{"formula": "CsClF2(001) surface", "sg": "Pnnm, #58", "case": "9.7 Å film", "xc": "HSE06", "surface formation energy [J/m^2]": 0.12}